Simulation summary

The reaction N-H* + HfCl4 → N-HfCl3* + HCl on (101) face of α-cristobalite (SiO2) bearing 4.9 NH2 groups per square nanometer (1.63 nm² supercell, gas pressure 10 Pa) was studied in transition-state theory on r2SCAN+rVV10 (remark: this method missed its lab check on sticking probabilities; the slab has a lower form; the surface is metastable, as it has a lower form), where its log10 of the net rate per site in s⁻¹ at 150 °C, ignoring competing reactions equals -1.0, its log10 of the net rate per site in s⁻¹ at 250 °C, ignoring competing reactions equals 1.5, its log10 of the net rate per site in s⁻¹ at 350 °C, ignoring competing reactions equals 2.5 and its log10 of the net rate per site in s⁻¹ at 450 °C, ignoring competing reactions equals 2.0.